amorphous Se₈₁Sb₁₉ by a learned potential → mass per unit volume 4.725 g cm⁻³, total atom concentration 32.67 atoms/nm³
amorphous Zn42Sn31Ga22In5 oxide by r²SCAN+rVV10 (remark: a learned potential made the glass) → density (d) 6.053 g cm⁻³, modulus of elasticity in tension 114 GPa, cation coordination number (mean) 4.95, average nearest-neighbor bond length 2.011 Å, energy of formation ΔE_f -1.74 eV per atom
amorphous Zr₆₁N₃₉ by DFT-r2SCAN (remark: a learned potential made the glass) → density (d) 6.445 g cm⁻³, mean coordination number (MCN) 9.93, average nearest-neighbor bond length 2.795 Å, energy of formation ΔE_f -1.25 eV per atom
amorphous TiO₂-GeO₂ (molar ratio 89:11) by r²SCAN+rVV10 (remark: a learned potential made the glass) → density (d) 3.952 g cm⁻³, modulus of elasticity in tension 107 GPa, cation coordination number (mean) 5.43, average nearest-neighbor bond length 1.924 Å, energy of formation ΔE_f -3.11 eV per atom
amorphous Te₅₈Ge₂₄As₁₀Se₈ by r²SCAN+rVV10 (remark: a learned potential made the glass) → density (d) 5.247 g cm⁻³, modulus of elasticity in tension 19.4 GPa, mean coordination number (MCN) 2.61, average nearest-neighbor bond length 2.623 Å, energy of formation ΔE_f 0.0446 eV per atom
amorphous Ta₂O₅–BaO–SiO₂–ZrO₂ (34.2 mol% Ta₂O₅, 30.9 mol% BaO, 20.1 mol% SiO₂, 14.8 mol% ZrO₂) by r²SCAN+rVV10 (remark: a learned potential made the glass) → density (d) 6.313 g cm⁻³, modulus of elasticity in tension 74.0 GPa, cation coordination number (mean) 6.13, average nearest-neighbor bond length 2.228 Å, energy of formation ΔE_f -3.19 eV per atom
amorphous Sb32Si13Te55 by r²SCAN+rVV10 (remark: a learned potential made the glass) → density (d) 5.291 g cm⁻³, modulus of elasticity in tension 18.8 GPa, mean coordination number (MCN) 2.69, average nearest-neighbor bond length 2.757 Å, energy of formation ΔE_f 0.0192 eV per atom
amorphous Fe55Co23Hf11Ta11 by DFT-r2SCAN (remark: a learned potential made the glass) → density (d) 10.44 g cm⁻³, mean coordination number (MCN) 12.6, average nearest-neighbor bond length 2.675 Å, energy of formation ΔE_f 0.0390 eV per atom
amorphous Al46Ta29Hf25 oxide by r²SCAN+rVV10 (remark: a learned potential made the glass) → density (d) 6.625 g cm⁻³, modulus of elasticity in tension 132 GPa, cation coordination number (mean) 5.43, average nearest-neighbor bond length 1.953 Å, energy of formation ΔE_f -3.28 eV per atom
amorphous Te₄₇Sb₃₀Ga₂₃ by r²SCAN+rVV10 (remark: a learned potential made the glass) → density (d) 5.688 g cm⁻³, modulus of elasticity in tension 29.5 GPa, mean coordination number (MCN) 3.11, average nearest-neighbor bond length 2.769 Å, energy of formation ΔE_f -0.126 eV per atom
amorphous Al₀.₈₈Sr₀.₁₂O₀.₇₁N₀.₄₉ by r²SCAN+rVV10 (remark: a learned potential made the glass) → density (d) 3.301 g cm⁻³, modulus of elasticity in tension 157 GPa, cation coordination number (mean) 4.50, average nearest-neighbor bond length 1.990 Å, energy of formation ΔE_f -2.41 eV per atom
amorphous La₂O₃–TiO₂–Al₂O₃ (30.4 mol% La₂O₃, 55.1 mol% TiO₂, 14.5 mol% Al₂O₃) by r²SCAN+rVV10 (remark: a learned potential made the glass) → density (d) 4.963 g cm⁻³, modulus of elasticity in tension 98.6 GPa, cation coordination number (mean) 6.05, average nearest-neighbor bond length 2.211 Å, energy of formation ΔE_f -3.53 eV per atom
amorphous HfO₂–TiO₂–SiO₂–Al₂O₃ (46.9 mol% HfO₂, 25 mol% TiO₂, 24 mol% SiO₂, 4.2 mol% Al₂O₃) by r²SCAN+rVV10 (remark: a learned potential made the glass) → density (d) 6.010 g cm⁻³, modulus of elasticity in tension 118 GPa, cation coordination number (mean) 5.42, average nearest-neighbor bond length 1.960 Å, energy of formation ΔE_f -3.38 eV per atom
amorphous S₇₀Sb₃₀ by r²SCAN+rVV10 (remark: a learned potential made the glass) → density (d) 3.612 g cm⁻³, modulus of elasticity in tension 18.3 GPa, mean coordination number (MCN) 2.41, energy of formation ΔE_f -0.114 eV per atom
amorphous Si₄₆S₄₀Te₁₄ by r²SCAN+rVV10 (remark: a learned potential made the glass) → density (d) 2.530 g cm⁻³, modulus of elasticity in tension 24.2 GPa, mean coordination number (MCN) 2.92, average nearest-neighbor bond length 2.275 Å, energy of formation ΔE_f -0.318 eV per atom
amorphous Ni54Ti27Mo19 by DFT-r2SCAN (remark: a learned potential made the glass) → density (d) 7.973 g cm⁻³, mean coordination number (MCN) 12.3, average nearest-neighbor bond length 2.658 Å, energy of formation ΔE_f -0.139 eV per atom